Simulation summary

r²SCAN gives a Zn atom (with a share of the trapped electrons; neighbours O at 1.98, 2.05 and 2.10 Å; nearest metal Zn at 2.45 Å; 4.29 Å from the defect) at interstitial H (charge -1; as a hydroxyl; nearest metals Zn at 2.4 Å, Zn at 2.4 Å, Zn at 2.7 Å, Zn at 2.8 Å and Zn at 2.9 Å) in amorphous In-Zn oxide (In:Zn = 1:3) (remark: such values missed their lab check; a learned potential made the glass; it may ionize in a larger cell; metals trap two of the electrons, and in HSE06 such forms are almost never as stable as charge +1; includes a lasting rearrangement of the glass) an electric quadrupole interaction constant C_Q(⁶⁷Zn) of 43.1 MHz and an EFG tensor asymmetry of 0.15.

HSE06 on r²SCAN geometries predicts that a Zn atom (bonded to 4 O; 3.24 Å from the defect) at an O vacancy holding one H (charge -1; as H on metal; the missing O was bonded to 1 In and 3 Zn; nearest metals Zn at 1.7 Å, Zn at 1.9 Å, In at 2.1 Å, Zn at 2.6 Å and Zn at 2.9 Å) in amorphous In-Zn mixed oxide with a molar In-to-Zn ratio of 1:5 (remark: such values missed their lab check; a learned potential made the glass; it may ionize in a larger cell; metals trap two of the electrons, and in HSE06 such forms are almost never as stable as charge +1; the sign means little, as η is near 1) has an electric quadrupole interaction constant C_Q(⁶⁷Zn) of -19.9 MHz.

r²SCAN gives a Zn atom (bonded to 3 O and 1 H; to 4 O without the defect; 1.76 Å from the defect) at an O vacancy holding one H (charge +1; as H on metal; the missing O was bonded to 1 Ga and 2 Zn; nearest metals Ga at 1.7 Å, Zn at 1.9 Å, Zn at 3.3 Å, Zn at 3.3 Å and Ga at 3.3 Å) in amorphous Ga-Zn mixed oxide with a molar Ga-to-Zn ratio of 1:2 (remark: such values missed their lab check; a learned potential made the glass) an electric quadrupole interaction constant C_Q(⁶⁷Zn) of 15.8 MHz and an EFG tensor asymmetry of 0.86.

LAK on r²SCAN geometries predicts that a Zn atom (bonded to 4 O; 2.63 Å from the defect) at interstitial H (charge -1; as a hydroxyl; nearest metals Zn at 2.2 Å, In at 2.5 Å, Zn at 2.5 Å, Zn at 2.6 Å and Zn at 2.7 Å) in amorphous In-Zn mixed oxide with a molar In-to-Zn ratio of 1:2 (remark: such values missed their lab check; a learned potential made the glass; it may ionize in a larger cell; metals trap two of the electrons, and in HSE06 such forms are almost never as stable as charge +1; includes a lasting rearrangement of the glass) has an electric quadrupole interaction constant C_Q(⁶⁷Zn) of 22.8 MHz.

r²SCAN gives a Zn atom (bonded to 4 O and 1 H; to 5 O without the defect; 2.14 Å from the defect) at an O vacancy holding one H (charge +1; as H on metal; the missing O was bonded to 2 In and 2 Zn; nearest metals Zn at 2.2 Å, Zn at 2.3 Å, In at 2.3 Å, In at 2.6 Å and In at 3.0 Å) in amorphous In-Zn mixed oxide with a molar In-to-Zn ratio of 2:1 (remark: such values missed their lab check; a learned potential made the glass) an electric quadrupole interaction constant C_Q(⁶⁷Zn) of 18.4 MHz and an EFG tensor asymmetry of 0.58.

HSE06 on r²SCAN geometries predicts that a Zn atom (bonded to 5 O; 2.64 Å from the defect) at an O vacancy holding one H (charge -1; as H on metal; the missing O was bonded to 1 In, 2 Ga and 1 Zn; nearest metals Ga at 1.8 Å, In at 1.9 Å, Ga at 2.3 Å, Zn at 2.3 Å and Ga at 3.5 Å) in amorphous phase of In-Ga-Zn-O with 3:2:1 cation stoichiometry (remark: such values missed their lab check; a learned potential made the glass; metals trap two of the electrons, and in HSE06 such forms are almost never as stable as charge +1) has an electric quadrupole interaction constant C_Q(⁶⁷Zn) of 13.7 MHz.

r²SCAN gives a Zn atom (bonded to 5 O; 3.65 Å from the defect) at interstitial H (charge -1; as H on metal; nearest metals Zn at 1.7 Å, Zn at 1.9 Å, Zn at 2.5 Å, Zn at 2.8 Å and Zn at 3.1 Å) in amorphous phase of In-Ga-Zn-O with 2:1:3 cation stoichiometry (remark: such values missed their lab check; a learned potential made the glass; usually not the lowest form at this charge; includes a lasting rearrangement of the glass) an electric quadrupole interaction constant C_Q(⁶⁷Zn) of 25.7 MHz and an EFG tensor asymmetry of 0.55.

LAK on r²SCAN geometries gives a Zn atom (bonded to 5 O; 3.72 Å from the defect) at an O vacancy (charge +2; the missing O was bonded to 4 In; nearest metals In at 2.3 Å, In at 2.7 Å, In at 2.7 Å, In at 2.8 Å and In at 3.4 Å) in amorphous In-Zn mixed oxide with a molar In-to-Zn ratio of 5:1 (remark: such values missed their lab check; a learned potential made the glass) an electric quadrupole interaction constant C_Q(⁶⁷Zn) of 12.5 MHz.

HSE06 on r²SCAN geometries gives a Zn atom (bonded to 5 O; 3.50 Å from the defect) at an O vacancy with one H 2.9 Å away (charge -1; as H on metal; the missing O was bonded to 1 Ga and 2 Zn; the metals nearest to the vacant site are Ga at 1.5 Å, Zn at 1.7 Å, Zn at 1.8 Å, Zn at 2.7 Å and Ga at 3.3 Å) in amorphous phase of In-Ga-Zn-O with 1:3:6 cation stoichiometry (remark: such values missed their lab check; a learned potential made the glass; metals trap two of the electrons, and in HSE06 such forms are almost never as stable as charge +1; the sign means little, as η is near 1) an electric quadrupole interaction constant C_Q(⁶⁷Zn) of 13.8 MHz.

HSE06 on r²SCAN geometries predicts that a Zn atom (bonded to 4 O at 1.95 to 2.10 Å) in amorphous Ga-Zn oxide (Ga:Zn = 1:1) (defect-free, quenched sample 7) (remark: such values missed their lab check; a learned potential made the glass) has an electric quadrupole interaction constant C_Q(⁶⁷Zn) of -22.9 MHz.

HSE06 on r²SCAN geometries predicts that a Zn atom (neighbours O at 1.93, 1.95 and 1.98 Å; H at 1.67 Å; nearest metal Zn at 2.55 Å; 1.67 Å from the defect) at an O vacancy holding one H (charge +1; as H on metal; the missing O was bonded to 5 Zn; nearest metals Zn at 2.1 Å, Zn at 2.1 Å, Zn at 2.4 Å, Zn at 2.4 Å and Zn at 2.8 Å) in amorphous Ga-Zn mixed oxide with a molar Ga-to-Zn ratio of 1:5 (remark: such values missed their lab check; a learned potential made the glass) has an electric quadrupole interaction constant C_Q(⁶⁷Zn) of 20.7 MHz and an EFG tensor asymmetry of 0.54.

HSE06 on r²SCAN geometries gives a Zn atom (bonded to 4 O; 3.27 Å from the defect) at an O vacancy (charge 0; the missing O was bonded to 2 Ga and 1 Zn; nearest metals Ga at 1.5 Å, Ga at 1.6 Å, Zn at 3.3 Å, Ga at 3.3 Å and Ga at 3.5 Å) in amorphous Ga-Zn oxide (Ga:Zn = 2:1) (remark: such values missed their lab check; a learned potential made the glass) an electric quadrupole interaction constant C_Q(⁶⁷Zn) of 19.7 MHz.

HSE06 on r²SCAN geometries predicts that a Zn atom (bonded to 4 O; 3.17 Å from the defect) at interstitial H (charge -1; as H on metal; nearest metals In at 1.9 Å, In at 2.1 Å, Zn at 2.7 Å, Zn at 2.9 Å and In at 3.1 Å) in amorphous phase of In-Ga-Zn-O with 5:1:6 cation stoichiometry (remark: such values missed their lab check; a learned potential made the glass; usually not the lowest form at this charge) has an electric quadrupole interaction constant C_Q(⁶⁷Zn) of 19.3 MHz.

LAK on r²SCAN geometries gives a Zn atom (neighbours O at 1.88, 2.06 and 2.07 Å; H at 1.61 Å; nearest metal Zn at 2.76 Å; 1.61 Å from the defect) at an O vacancy holding two H (charge 0; as two H on metals; the missing O was bonded to 1 In, 1 Ga and 2 Zn; nearest metals In at 2.1 Å, Zn at 2.1 Å, Zn at 2.1 Å, Ga at 2.5 Å and Zn at 3.4 Å) in amorphous phase of In-Ga-Zn-O with 1:1:2 cation stoichiometry (remark: such values missed their lab check; a learned potential made the glass) an electric quadrupole interaction constant C_Q(⁶⁷Zn) of 24.7 MHz and an EFG tensor asymmetry of 0.85.

LAK on r²SCAN geometries gives a Zn atom (bonded to 4 O; 3.61 Å from the defect) at an O vacancy holding one H (charge -1; as H on metal; the missing O was bonded to 2 Ga and 2 Zn; nearest metals Zn at 1.3 Å, Ga at 1.9 Å, Ga at 2.4 Å, Zn at 2.5 Å and Zn at 2.9 Å) in amorphous phase of In-Ga-Zn-O with 1:1:4 cation stoichiometry (remark: such values missed their lab check; a learned potential made the glass; metals trap two of the electrons, and in HSE06 such forms are almost never as stable as charge +1) an electric quadrupole interaction constant C_Q(⁶⁷Zn) of 13.2 MHz.

HSE06 on r²SCAN geometries gives a Zn atom (bonded to 5 O; 3.66 Å from the defect) at an O vacancy with one H 2.8 Å away (charge -1; as H on metal; the missing O was bonded to 2 Ga and 2 Zn; the metals nearest to the vacant site are Ga at 1.5 Å, Ga at 1.6 Å, Zn at 2.5 Å, Zn at 2.8 Å and Ga at 3.6 Å) in underdense amorphous InGaZnO4 of density 5.24 g/cm³ (remark: such values missed their lab check; a learned potential made the glass; metals trap two of the electrons, and in HSE06 such forms are almost never as stable as charge +1) an electric quadrupole interaction constant C_Q(⁶⁷Zn) of 9.4 MHz.

LAK on r²SCAN geometries gives a Zn atom (bonded to 4 O; 3.16 Å from the defect) at interstitial H (charge -1; as H on metal; nearest metals Ga at 1.6 Å, Zn at 2.1 Å, In at 2.8 Å, Zn at 3.0 Å and Zn at 3.2 Å) in amorphous phase of In-Ga-Zn-O with 1:2:1 cation stoichiometry (remark: such values missed their lab check; a learned potential made the glass; usually not the lowest form at this charge) an electric quadrupole interaction constant C_Q(⁶⁷Zn) of 30.7 MHz.